DFT results

r²SCAN predicts that rubidium silver calcium fluoride (RbAg3Ca4F12) (space group Im-3) has a field gradient Vzz (Rb) of 0.00 ×10²¹ V/m², a field gradient Vzz (Ag) of 15.4 ×10²¹ V/m², a field gradient's asymmetry (Ag) of 0.07, a field gradient Vzz (Ca) of -0.16 ×10²¹ V/m², a field gradient's asymmetry (Ca) of 0.00 and a quadrupole coupling size (Ca) of 0.158 MHz. r²SCAN+U predicts that Sr2FeSnO6 (space group P4/mmm) has a field gradient Vzz (Sn) of -2.88 ×10²¹ V/m² and a field gradient's asymmetry (Sn) of 0.00. r²SCAN gives intermetallic V4Mo3Cr (space group P4/mmm) a field gradient Vzz (Cr) of -1.21 ×10²¹ V/m², a field gradient's asymmetry (Cr) of 0.00, a quadrupole coupling size (Cr) of 4.39 MHz and a highest NQR line (Cr) of 2.19 MHz. r²SCAN+U predicts that B4 Cr3 O12 Pb1 (space group R32) has a field gradient Vzz (Pb) of -6.70 ×10²¹ V/m², a field gradient's asymmetry (Pb) of 0.00, a field gradient Vzz (Cr) of 1.24 ×10²¹ V/m², a field gradient's asymmetry (Cr) of 0.15, a quadrupole coupling size (Cr) of 4.50 MHz and a highest NQR line (Cr) of 2.26 MHz. r²SCAN+rVV10 predicts that thorium plutonium bromide (ThPuBr5) (space group P2_1/m) has a field gradient Vzz (Th) of -15.9 ×10²¹ V/m², a field gradient's asymmetry (Th) of 0.88, a quadrupole coupling size (Th) of 1196 MHz and a highest NQR line (Th) of 322 MHz. r²SCAN gives cobalt hydrogencyanamide (space group Pnnm) a field gradient Vzz (Co) of -14.4 ×10²¹ V/m², a field gradient's asymmetry (Co) of 0.59, a quadrupole coupling size (Co) of 146 MHz, a highest NQR line (Co) of 30.2 MHz, a field gradient Vzz (C) of -3.28 ×10²¹ V/m² and a field gradient's asymmetry (C) of 0.25. r²SCAN predicts that intermetallic Mg2TiSn (space group P4/mmm) has a field gradient Vzz (Mg) of -1.07 ×10²¹ V/m², a field gradient's asymmetry (Mg) of 0.76, a quadrupole coupling size (Mg) of 5.16 MHz, a highest NQR line (Mg) of 1.42 MHz, a field gradient Vzz (Ti) of -2.92 ×10²¹ V/m² and a field gradient's asymmetry (Ti) of 0.01. r²SCAN+rVV10 predicts that C7H5BrN2 (space group P2_1/c) has a field gradient Vzz (Br) of 74.7 ×10²¹ V/m², a field gradient's asymmetry (Br) of 0.08, a quadrupole coupling size (Br) of 557 MHz and a highest NQR line (Br) of 279 MHz. r²SCAN gives YAl (space group Cmcm) a field gradient Vzz (Y) of 1.66 ×10²¹ V/m², a field gradient's asymmetry (Y) of 0.89, a field gradient Vzz (Al) of 0.43 ×10²¹ V/m², a field gradient's asymmetry (Al) of 0.03, a quadrupole coupling size (Al) of 1.54 MHz and a highest NQR line (Al) of 0.461 MHz. r²SCAN gives TlCm3O6 (space group Cmc21) a field gradient Vzz (Tl) of -24.8 ×10²¹ V/m² and a field gradient's asymmetry (Tl) of 0.38. r²SCAN predicts that Ca1 Ga2 Ge1 O6 (space group C2/c) has a field gradient Vzz (Ca) of 4.00 ×10²¹ V/m², a field gradient's asymmetry (Ca) of 0.77, a quadrupole coupling size (Ca) of 3.94 MHz, a highest NQR line (Ca) of 0.791 MHz, a field gradient Vzz (Ga) of -2.45 ×10²¹ V/m² and a field gradient's asymmetry (Ga) of 0.32. r²SCAN gives Pd4Au4Zn (space group I4/mmm) a field gradient Vzz (Pd) of 2.37 ×10²¹ V/m², a field gradient's asymmetry (Pd) of 0.29, a quadrupole coupling size (Pd) of 37.8 MHz, a highest NQR line (Pd) of 11.2 MHz, a field gradient Vzz (Zn) of 1.23 ×10²¹ V/m² and a field gradient's asymmetry (Zn) of 0.00.